Computed values

When a wurtzite-phase Al0.75Y0.25N (0001) layer between two grounded Si-terminated NiSi2 (111) contacts (8 cation planes thick, ordered alloy with zigzag chains of the rarer cation, fluorite-type NiSi2 strained to fit the film, abrupt single-domain model, at the interface that the polarization points toward) is calculated with r²SCAN+rVV10 (remark: not checked against measurements), the N_contacts/A for Y(film)–Ni(electrode) is 2.7 per nm², the shortest distance from a film yttrium atom to an electrode nickel atom is 3.19 Å and the mean contact distance d(Y_film–Ni_electrode) is 3.19 Å.